Simulation summary

Compound  Space group  System  Method  Result
MgPRb  P4/nmm  -  DFT-HSE06  calculated bandgap energy 2.29 eV
Co2O(PO4)  P-1  -  r2SCAN+U  highest magnetic moment on any atom 2.94 μ_B; magnetic polarization J 0.14 T; magnetic energy difference ΔE = E<sub>other</sub> − E<sub>FM</sub> (lowest-energy other order) -36 meV per magnetic atom
CuLi<sub>3</sub>O<sub>5</sub>Sb  P-1  -  DFT-PBEsol  mass per unit volume 4.98 g/cc
AlKSe<sub>2</sub>  I4/mcm  -  DFT-PBE  ΔE<sub>f</sub> -1.12 eV per atom
Ca<sub>4</sub>In<sub>2</sub>Te<sub>5</sub>  P-3m1  -  DFT-r2SCAN  ΔE<sub>f</sub> -1.45 eV per atom
CsF<sub>4</sub>Mn  P4/n  -  DFT-HSE06  calculated E<sub>g</sub> (direct) 3.62 eV
BaMnZnP2  P42/mmc  -  DFT-r2SCAN  net magnetic moment μ 0.00 Bohr magnetons per atom
Be<sub>14</sub>Ni<sub>3</sub>Zr<sub>2</sub>  R-3m  -  DFT-r2SCAN  net magnetic moment μ 0.00 Bohr magnetons per atom
Mg2Ni3Si  R-3m  -  DFT-r2SCAN  atomic volume 12.9 Å³ per atom
RaMo3Sb3  P63/m  double counting: fixed, kelvin: 600  PBEsol+DMFT at 600 K with a fixed double counting, paramagnetic  paramagnetic DMFT band gap 0.0 eV; correlation-induced mass enhancement calculated with DMFT 1.1; linear specific-heat coefficient γ (DMFT, per f.u.) 13.3 mJ/(mol K²); DMFT long-time local moment along one axis in the paramagnetic state, maximum over sites 0.1 μ_B; largest DMFT instantaneous local moment m<sub>inst</sub> along the spin quantisation axis 1.77 μ_B
BeSn<sub>3</sub>Zr<sub>5</sub>  P6<sub>3</sub>/mcm  -  DFT-r2SCAN  calculated bandgap energy 0.00 eV
S<sub>4</sub>ThY<sub>2</sub>  Cmmm  -  DFT-r2SCAN  shear elastic modulus 38 GPa; Young's modulus 96 GPa
As<sub>2</sub>BaFeRh  I-4m2  -  DFT-r2SCAN  calculated bandgap energy 0.00 eV
CdCl<sub>4</sub>N<sub>2</sub>Zr<sub>2</sub>  P6<sub>3</sub>mc  -  r2SCAN+rVV10  ΔE<sub>f</sub> -1.92 eV per atom
AgAuI2  C2/m  -  r2SCAN+rVV10  mass per unit volume 7.26 g/cc; cohesive energy E<sub>c</sub> 2.58 eV per atom
Mn<sub>5</sub>Rh<sub>7</sub>Sb<sub>2</sub>  R-3m  -  r2SCAN+rVV10  atomic volume 14.7 Å³ per atom
In<sub>4</sub>Pa<sub>2</sub>Pt<sub>5</sub>  R3m  -  DFT-r2SCAN  calculated bandgap energy 0.00 eV
AlSbF6  R-3  -  DFT-HSE06  calculated bandgap energy 6.03 eV
LiLaO2  I41/amd  -  DFT-r2SCAN  ΔE<sub>f</sub> -2.90 eV per atom
Al2SnTe4  C2/c  -  r2SCAN+rVV10  ΔE<sub>f</sub> -0.43 eV per atom
CsGaS<sub>2</sub>-mC16  C2/c  -  DFT-HSE06  calculated E<sub>g</sub> (direct) 4.43 eV
Fe<sub>2</sub>O<sub>6</sub>Si  P312  -  r2SCAN+U  net magnetic moment μ 0.00 Bohr magnetons per atom
Be<sub>3</sub>LuOs<sub>2</sub>  P6/mmm  -  DFT-r2SCAN  compression modulus 175 GPa
PdPtS<sub>2</sub>  Pmmm  -  DFT-r2SCAN  calculated bandgap energy 0.20 eV